Calculated properties

We ran r2SCAN on NbPtSi [Pnma] and found that its total DOS at the Fermi energy calculated with SOC is 0.49 per eV per atom and its E_coh (SOC) is 6.24 eV/atom.
When La3MgSr3Te8 [R-3m, no. 166] is calculated with r2SCAN+rVV10, the total DOS at the Fermi energy calculated with SOC is 0.28 per eV per atom.
When Sn2Y [Cmcm, no. 63] is calculated with r2SCAN, the total DOS at the Fermi energy calculated with SOC is 0.40 per eV per atom.
We ran r2SCAN+U+rVV10 on Cl9Mn2Rb3Tl [P-3m1, no. 164] and found that its total DOS at the Fermi energy calculated with SOC is 0.11 per eV per atom.
We ran r2SCAN+rVV10 on PmPo [Fm-3m, no. 225] and found that its total DOS at the Fermi energy calculated with SOC is 0.64 per eV per atom.
We ran r2SCAN on Zr2AuZn2 [P4/mbm] and found that its total DOS at the Fermi energy calculated with SOC is 0.54 per eV per atom.
When TiAu4Al [C2/m] is calculated with r2SCAN, the total DOS at the Fermi energy calculated with SOC is 0.27 per eV per atom.
We ran r2SCAN on AlCHf2Ti [P4/mmm, no. 123] and found that its total DOS at the Fermi energy calculated with SOC is 0.58 per eV per atom and its E_coh (SOC) is 6.17 eV/atom.
We ran r2SCAN on CuLa2Pd3Sn4 [P-4m2, no. 115] and found that its total DOS at the Fermi energy calculated with SOC is 0.44 per eV per atom.
We ran r2SCAN on TaRuRhCu [F-43m] and found that its total DOS at the Fermi energy calculated with SOC is 1.07 per eV per atom and its E_coh (SOC) is 6.00 eV/atom.
We ran r2SCAN on AuNdSn [P63mc, no. 186] and found that its total DOS at the Fermi energy calculated with SOC is 0.14 per eV per atom.
When Au2Cu4Y3 [C2/m, no. 12] is calculated with r2SCAN, the total DOS at the Fermi energy calculated with SOC is 0.56 per eV per atom.
We ran r2SCAN on Au3LaSb2 [P-1, no. 2] and found that its total DOS at the Fermi energy calculated with SOC is 0.15 per eV per atom.
When ordered CuTe0.5Se0.5 [R3m, no. 160] is calculated with r2SCAN, the total DOS at the Fermi energy calculated with SOC is 0.78 per eV per atom.
We ran r2SCAN+rVV10 on Bi2La4N2S [C2/m, no. 12] and found that its total DOS at the Fermi energy calculated with SOC is 0.24 per eV per atom.
We ran r2SCAN+rVV10 on CrSnTe4 [Imma, no. 74] and found that its total DOS at the Fermi energy calculated with SOC is 0.42 per eV per atom.
We ran r2SCAN on AgPt6Sn [P4/mmm, no. 123] and found that its total DOS at the Fermi energy calculated with SOC is 1.01 per eV per atom.
We ran r2SCAN on AuGa4Sc5 [P4/mmm, no. 123] and found that its total DOS at the Fermi energy calculated with SOC is 0.49 per eV per atom.
When AuPb2 [I4/mcm] is calculated with r2SCAN, the total DOS at the Fermi energy calculated with SOC is 0.35 per eV per atom.
We ran r2SCAN on IrTi2V [P4/mmm, no. 123] and found that its total DOS at the Fermi energy calculated with SOC is 0.87 per eV per atom and its E_coh (SOC) is 5.71 eV/atom.
When La4PSnTe2 [P2/m, no. 10] is calculated with r2SCAN+rVV10, the total DOS at the Fermi energy calculated with SOC is 0.33 per eV per atom.
We ran r2SCAN on Ga4Hf3Zn2 [C2/m, no. 12] and found that its total DOS at the Fermi energy calculated with SOC is 0.19 per eV per atom.
When BiSr4Te3 [Pm-3m, no. 221] is calculated with r2SCAN+rVV10, the total DOS at the Fermi energy calculated with SOC is 0.36 per eV per atom.
We ran r2SCAN on AuIn2Pd5 [Pbam, no. 55] and found that its total DOS at the Fermi energy calculated with SOC is 0.35 per eV per atom.
We ran r2SCAN on BiFe2Y5 [I4/mcm, no. 140] and found that its total DOS at the Fermi energy calculated with SOC is 0.43 per eV per atom.
We ran r2SCAN on Mo6Ta5W [Immm, no. 71] and found that its total DOS at the Fermi energy calculated with SOC is 0.47 per eV per atom.
When Bi2FeHf3Sc3 [P-62m, no. 189] is calculated with r2SCAN, the total DOS at the Fermi energy calculated with SOC is 0.40 per eV per atom.
We ran r2SCAN on Al4PtSr2Zn3 [P-4m2, no. 115] and found that its total DOS at the Fermi energy calculated with SOC is 0.43 per eV per atom.
When AgAu2Zn5 [I4/mmm] is calculated with r2SCAN, the total DOS at the Fermi energy calculated with SOC is 0.23 per eV per atom.
We ran r2SCAN on AuCuPd2 [Fm-3m, no. 225] and found that its total DOS at the Fermi energy calculated with SOC is 0.51 per eV per atom.
We ran r2SCAN on ScNbSnC [P-3m1] and found that its total DOS at the Fermi energy calculated with SOC is 0.56 per eV per atom.
When InPt4Sr [F-43m, no. 216] is calculated with r2SCAN, the total DOS at the Fermi energy calculated with SOC is 0.35 per eV per atom.